MnAu2Zn (#225) by PBEsol -> near-Fermi-level density of states (DOS, window half-width ≈ 0.2 eV) 0.440 states/eV per atom, avg. Fermi velocity v_F 7.913 10⁵ m/s, spin polarization ratio near the Fermi energy -31.80 %, largest local spin magnetic moment μ_spin 3.852 μB
Y5Bi4S (#87), (1 1 0)-oriented surface, thickness t = 6.8 Å by HSEsol -> near-Fermi-level density of states (DOS, window half-width ≈ 0.2 eV) 0.378 states/eV per atom